Simulation summary

A Mo interstitial defect (Mo_i) in AlN (aluminum nitride) (uncharged) was studied in r²SCAN, where its distance from Mo to each of its 4th through 6th closest Al neighbors equals 2.43 angstrom and its radial spring constant between molybdenum and the 4th to 6th closest aluminum atoms equals 7.6 eV/Å².